Simulation summary

When tetragonal Pa5N7Te3 [P4/nmm] is calculated with r²SCAN, the magnetic moment is 0.0 μB per atom.
We ran r²SCAN on triclinic Er3As5O12 [P1] (remark: 4f moments left out) and found that its magnetic moment is 0.0 μB per atom.
When cubic AlCo10B3 [Fm-3m] is calculated with r²SCAN, the magnetic moment is 0.9 μB per atom.
We ran r²SCAN on monoclinic AlTlS2 [C2/c] and found that its magnetic moment is 0.0 μB per atom.
When cubic Re2La2O [Fd-3m] is calculated with r²SCAN, the magnetic moment is 0.0 μB per atom.
We ran r2SCAN+rVV10 on CsAlTa4Te4 [P4/m] and found that its magnetic moment is 0.0 μB per atom.
We ran r²SCAN on triclinic ZnNa2B2O5 [P-1] and found that its magnetic moment is 0.0 μB per atom.
We ran r2SCAN+rVV10 on tetragonal SnGa4Sb2Se [I-42m] and found that its magnetic moment is 0.0 μB per atom.
We ran HSE on orthorhombic titanyl nitrate [Fdd2] and found that its magnetic moment is 0.0 μB per atom.
We ran r²SCAN on rhombohedral magnesium tantalate [R3] and found that its magnetic moment is 0.0 μB per atom.
When tetragonal Zn15Mg16BaTe32 [I-42m] is calculated with HSEsol, the magnetic moment is 0.0 μB per atom.
When rhombohedral MoNbHfN3 [R3] is calculated with r²SCAN, the magnetic moment is 0.0 μB per atom.
When trigonal Ta24Li5Se49 [P3m1] is calculated with r2SCAN+rVV10 (remark: the magnetic order is undecided), the magnetic moment is 0.1 μB per atom.
We ran r²SCAN on BaCaLuHO3 [Pnma] and found that its magnetic moment is 0.0 μB per atom.
When Li2CdSiSe4 [P21] is calculated with r2SCAN+rVV10, the magnetic moment is 0.0 μB per atom.
When tetragonal BeBa5B2N6 [I4/mmm] is calculated with r2SCAN+rVV10, the magnetic moment is 0.0 μB per atom.